{"compound": "orthorhombic Hf3Rh2CuGaAl2(010) slab", "space_group": "#38", "system": "6.2 Å film", "method": "DFT-PBEsol", "remark": "doubtful", "DOS within ~0.2 eV of EF [states/eV per atom]": 0.857}
{"compound": "Y4Ag", "space_group": "I4/mmm", "system": "(101) surface, 6.9 Å film", "method": "WC", "DOS within ~0.2 eV of EF [states/eV per atom]": 1.761}
{"compound": "monoclinic PdAu3In2(100) slab", "space_group": "#12", "system": "17.8 Å film", "method": "DFT-r2SCAN", "DOS within ~0.2 eV of EF [states/eV per atom]": 0.310}
{"compound": "rhombohedral Cr2Hf2WC5", "space_group": "#166", "method": "DFT-r2SCAN", "a-axis length [Å]": 3.147, "c lattice constant [Å]": 37.35}
{"compound": "V2S3", "space_group": "R-3c", "system": "(10-11) surface, 7.0 Å film", "method": "DFT-r2SCAN", "net magnetization [μB per atom]": 0.80}
{"compound": "monoclinic Al8PAs3Sb4", "space_group": "#6", "system": "neutral Sb vacancy (site 4 of 4), 32-atom cell, from the pure elements", "method": "DFT-r2SCAN", "defect formation enthalpy ΔHf [eV]": 3.42}
{"compound": "monoclinic W4Mo3(110) slab", "space_group": "#12", "system": "13.0 Å film", "method": "DFT-r2SCAN", "surface energy σ [J/m²]": 3.64}
{"compound": "tetragonal MnCo4(110) slab", "space_group": "#87", "system": "7.7 Å film", "method": "DFT-HSE06", "remark": "doubtful: it includes the strain energy of another functional's geometry", "surface energy σ [J/m²]": 2.04}
{"compound": "tetragonal Ir2AuZn3(101) slab", "space_group": "#123", "system": "11.6 Å film", "method": "optPBE-vdW", "remark": "doubtful: it includes the strain energy of another functional's geometry", "surface energy σ [J/m²]": 1.74}
{"compound": "monoclinic MgIn2(001) slab", "space_group": "#15", "system": "6.9 Å film", "method": "DFT-PBEsol", "remark": "doubtful", "vacuum work function [eV]": 3.99}
{"compound": "CdClI", "space_group": "P21/m", "method": "PET-OMAD-S+D3(BJ) (machine-learned potential)", "atomic volume [Å³/atom]": 28.6}
{"compound": "AgBrCl", "system": "neutral antisite Br on the Cl sublattice in a sheet, 36-atom cell", "method": "DFT-r2SCAN", "DOS within ~0.4 eV of EF [states/eV per atom]": 0.769}